First-principles data

| compound | symmetry | system | method | remark | result |
|---|---|---|---|---|---|
| trigonal Al3Pt2 | P-3m1, #164 | Ta_Al (6-fold site), site fraction 1/18 | r²SCAN+D3(BJ) | - | density of states within about 0.4 eV of the Fermi level 0.214 states/eV per atom |
| rhombohedral N7NbTi4Zr2 | R-3m, #166 | O_N (site 2 of 4), 14.3% O doping | PBEsol+DMFT | - | largest lasting moment of a d shell in the paramagnet 0.164 μB; largest instantaneous moment of a d shell 1.607 μB |
| La2CoAlO6 | R-3 | Mg substituting for Co, 1 in 4 | DFT (PBEsol) | - | net spin moment of the cell 1 μB; largest spin moment on one atom 0.259 μB |
| cubic Se3Y4Zn | Pm-3m, #221 | Hg_Zn, site fraction 1/4 | DFT (PBEsol) | doubtful | substitution energy -0.48 eV |
| orthorhombic Nb6PdTa5 | Immm, #71 | - | vdW-DF-cx | - | density of states within about 0.4 eV of the Fermi level 1.041 states/eV per atom |
| monoclinic Cl6LiSbTl2 | C2/m, #12 | - | HSE06 hybrid DFT | - | lattice constant a 12.66 Å; lattice constant b 7.334 Å; lattice constant c 7.406 Å |
| Ag3CuF8 | R-3m | neutral Ag interstitial, 24-atom cell | r²SCAN+rVV10 | - | net spin moment of the cell 1 μB; largest spin moment on one atom 1.055 μB |
| Cs2AgFeCl6 | Fm-3m | - | MACE-MPA-0 (machine-learned potential) | not the ground state | formation energy -1.33 eV per atom |
| trigonal H6LiRb2Rh(11-20) surface | P-3m1, #164 | film thickness 5.9 Å | DFT-LDA | doubtful: it includes the strain energy of another functional's geometry | surface energy 0.32 J/m² |
| orthorhombic Pd2Ta(100) surface | Immm, #71 | film thickness 7.1 Å | rev-vdW-DF2 | doubtful: it includes the strain energy of another functional's geometry | surface energy 2.54 J/m² |
| monoclinic Al8As5PSb2 | Cm, #8 | V_Sb× (site 1 of 2), cell size N_atoms = 48 | DFT (PBEsol) | - | theoretical gap between filled and empty levels 0.000 eV |
| B3P2N | Cmcm | - | r2SCAN meta-GGA | - | theoretical band gap 0.15 eV |
| orthorhombic NiScTi(001) surface | Pnma, #62 | film thickness 7.3 Å | r²SCAN+rVV10 | - | density of states within about 0.2 eV of the Fermi level 1.083 states/eV per atom |
| BeZn3Te4 | I-42m | (100) surface, 6.0 Å film | r²SCAN+D3(BJ) | - | surface energy 1.02 J/m² |
| rhombohedral Al6GaN3P4 | R3m, #160 | V_Al× (site 1 of 6), cell size N_atoms = 42 | HSE06 hybrid DFT | doubtful | net spin moment of the cell 0.500 μB; largest spin moment on one atom 0.072 μB |
| hexagonal In7Sn3 | P6_3mc, #186 | Hg_In (6-fold site), site fraction 1/28 | DFT-LDA | doubtful: it includes the strain energy of another functional's geometry | substitution energy -0.20 eV |